Formula, Symmetry, System, Functional, Remark, Electron affinity [eV], observed
SiGe, P-6m2, "(11-20) slab, H-terminated 11.7 Å slab", DFT (PBE), -, 3.42, -
TiS2, I-42d, "(110) slab, film 9.6 angstroms in thickness", revPBE, "doubtful: the cells may differ in a second way, such as a distortion that only some of them made, so their differences needn't come from the stated change", 5.15, -
cubic AlP, -, "(110) slab, film 3.9 angstroms in thickness", DFT (PBE), -, 3.81, -
Ge2Si3, C2/m, "(001) slab, H-terminated 10.7 Å slab", DFT (r2SCAN), -, 3.53, -
ZnWO4, P2/c, "(001) slab, film 7.5 angstroms in thickness", DFT (PBEsol), -, 5.05, -
InGaAlN3, P3m1, "(11-20) slab, film 4.9 angstroms in thickness", DFT (PBE), -, 4.41, -
TiO2, P6_222, "(10-11) slab, film 7.8 angstroms in thickness", PBEsol+U, -, 4.23, TiO2 (phase not stated): electron affinity 4.1 eV
cubic CdSe, F-43m, "(110) slab, film 6.6 angstroms in thickness", DFT (r2SCAN), -, 4.00, "CdSe (hexagonal, P63mc): electron affinity 4.95 eV"
B1 YN, -, "(110) slab, film 3.5 angstroms in thickness", DFT (PBE), -, 1.89, -
Ga3Al2P5, R3m, "(11-20) surface, 7.8 Å film", DFT (PBE), -, 4.20, -
Hf2N2S, P6_3/mmc, "(11-20) slab, film 7.1 angstroms in thickness", revPBE, -, 3.99, -
CdSiCTe, R3m, "(11-20) slab, film 7.8 angstroms in thickness", WC, -, 4.39, -
Cd2ZnS2Se, I-4m2, "(100) surface, 4.1 Å film", HSE06@PBE, -, 3.36, -
LiCuClBr, P3m1, "(11-20) slab, film 7.8 angstroms in thickness", DFT (PBEsol), -, 2.92, -
β-Si3N4, P63/m, "(0001) surface, 4.4 Å film", DFT (PBEsol), -, 4.60, Si3N4 (amorphous): electron affinity 2 eV
MoSSe, P63mc, "sheet, 1 layer", HSE06@PBE, doubtful, 3.16, -
zinc-blende BeTe, -, "(110) slab, film 13.9 angstroms in thickness", revPBE, -, 3.63, -
AgP2, P21/c, "(001) surface, 18.1 Å film", PBE+D3, -, 5.00, -
InN, F-43m, "(110) slab, film 5.3 angstroms in thickness", DFT-LDA, -, 4.97, InN (P63mc): electron affinity 5.7 eV
matlockite-type BaHCl, -, "(100) slab, film 11.1 angstroms in thickness", PBE+D3, -, 1.28, -
Na3As-type Na3Sb, -, "(0001) slab, film 4.8 angstroms in thickness", DFT (r2SCAN), -, 1.81, Na3Sb (P63/mmc): electron affinity 2.1 eV
Ga2TeSe, P-3m1, "two-dimensional (2D) nanosheet, 2-layer stack", vdW-DF-cx, -, 3.87, -
Sc3AlN4, P2_1/m, "(010) slab, film 6.2 angstroms in thickness", SCAN, -, 2.27, -
β-NaFeO2-type LiGaS2, -, "(010) slab, film 7.9 angstroms in thickness", DFT (PBEsol), -, 3.48, -
BiSbS3, -, sheet, DFT-LDA, -, 5.63, -
AgBiOTe, P4/nmm, "(100) surface, 4.1 Å film", DFT (PBEsol), -, 3.80, -
SrCl2, -, "(010) film, about 13 Å thick", DFT (PBE), -, 2.71, -
SnSSe, P6_3mc, "two-dimensional (2D) nanosheet, 2-layer stack", LDA+SOC, doubtful, 5.94, -
TiSSe, R3m, "two-dimensional (2D) nanosheet, 3-layer stack", DFT-LDA, doubtful, 6.03, -
Zn2GeO4, I-42d, "(110) slab, film 7.6 angstroms in thickness", HSE06@PBE, -, 4.94, -
Ge2SiC, P3m1, "(11-20) surface, 7.0 Å film", DFT (r2SCAN), -, 4.34, -
Sn2F3I, Cmcm, "(110) surface, 8.1 Å film", HSE06@PBE, -, 2.47, -